Compound; Space group; System; Theory; Remark; Result
YAl; Cmcm; -; PET-OMat-S (machine-learned potential); -; lowest optical phonon at the zone centre (negative if imaginary) 123.3 cm⁻¹
Hf2ScN; P63/mmc; ε = +2.4% along [11-20], all other strain components zero; PET-OMAD-S (machine-learned potential); -; lowest optical phonon at the zone centre (negative if imaginary) 35.32 cm⁻¹
C15 TaV2; -; uniaxial strain ∥ [110]: -3%; PET-OMat-S (machine-learned potential); -; lowest optical phonon at the zone centre (negative if imaginary) 145.1 cm⁻¹
NaLaRuH6; F-43m; +4.5% [001]/[110] shear strain; DFT-PBEsol; -; "lowest optical phonon at the zone centre (negative if imaginary) 151.6 cm⁻¹; mean electronic relative permittivity 5.561; long-wavelength refractive index (mean over directions) 2.358"
Ag2MgGeS2Se2; Fmm2; -; DFT-PBEsol; -; lowest optical phonon at the zone centre (negative if imaginary) 37.32 cm⁻¹
K2ZnGeCl6; R3; -; DFT-HSE06; -; lowest optical phonon at the zone centre (negative if imaginary) 31.87 cm⁻¹
AlBNP; Pmm2; -; DFT-HSE06; -; lowest optical phonon at the zone centre (negative if imaginary) 282.5 cm⁻¹
Ga3AlN4; R3m; -; DFT-PBEsol; -; "lowest optical phonon at the zone centre (negative if imaginary) 103.2 cm⁻¹; mean electronic relative permittivity 5.583; long-wavelength refractive index (mean over directions) 2.363; birefringence (extraordinary less ordinary index) -0.007"
LiZrNO; P-6m2; -; DFT (LDA); -; lowest optical phonon at the zone centre (negative if imaginary) 229.1 cm⁻¹
Ba2CaZn3O3S3; R3; biaxially strained by -3% in the (0001) plane; DFT-PBEsol; -; "lowest optical phonon at the zone centre (negative if imaginary) 59.04 cm⁻¹; mean electronic relative permittivity 5.160; long-wavelength refractive index (mean over directions) 2.272; birefringence (extraordinary less ordinary index) -0.204"
BaAuCd3; I4mm; -; DFT-r2SCAN; -; lowest optical phonon at the zone centre (negative if imaginary) 45.69 cm⁻¹
Zr2Al; I4/mcm; ε = +4.5% along [100], all other strain components zero; EAM (force field); -; lowest optical phonon at the zone centre (negative if imaginary) 53.72 cm⁻¹
La3Y3Zn3AlSn2; Imm2; -; MACE-MPA-0 (machine-learned potential); -; lowest optical phonon at the zone centre (negative if imaginary) 39.82 cm⁻¹
Ga6SbAs5; Cm; -; DFT-r2SCAN; -; lowest optical phonon at the zone centre (negative if imaginary) 53.08 cm⁻¹
KLiSnS2; C2/m; -; DFT-HSE06; -; lowest optical phonon at the zone centre (negative if imaginary) 35.06 cm⁻¹
RuCu3Al4; P4/mmm; -; DFT-HSE06; -; lowest optical phonon at the zone centre (negative if imaginary) 93.68 cm⁻¹
Tl3AsSe3; R3m; at a pressure of 0.5 GPa; HSE03; -; lowest optical phonon at the zone centre (negative if imaginary) 17.53 cm⁻¹
Hf3S; R-3c; in the unit cell of Ti3S; DFT-r2SCAN; -; lowest optical phonon at the zone centre (negative if imaginary) 40.88 cm⁻¹
VFeRhPt; Pmmm; uniaxial strain ∥ [001]: +1%; DFT-r2SCAN; doubtful; lowest optical phonon at the zone centre (negative if imaginary) 114.5 cm⁻¹
MgO; P3m1; in the unit cell of ZnO; DFT-r2SCAN; -; lowest optical phonon at the zone centre (negative if imaginary) 84.73 cm⁻¹
ordered Sn0.1Ge0.3Si0.6; Imm2; -; PET-MAD-S 1.6 (machine-learned potential); -; lowest optical phonon at the zone centre (negative if imaginary) 59.06 cm⁻¹
ScMoN3; Ama2; +3% biaxial strain in the (100) plane; DFT-r2SCAN; -; lowest optical phonon at the zone centre (negative if imaginary) 53.30 cm⁻¹
B2PSb; P-4m2; +1.12% [110]/[001] shear strain; DFT-PBEsol; -; "lowest optical phonon at the zone centre (negative if imaginary) 203.0 cm⁻¹; mean lattice thermal conductivity at 300 K 187.2 W/(m K); lattice thermal conductivity across the c axis at 300 K 213.0 W/(m K); lattice thermal conductivity along the c axis at 300 K 135.7 W/(m K); mean lattice thermal conductivity at 300 K with a single isotope of each element 243.4 W/(m K)"
V3Ni2; I4/mmm; uniaxial strain ∥ [001]: -1%; DFT-PBEsol; -; lowest optical phonon at the zone centre (negative if imaginary) 116.5 cm⁻¹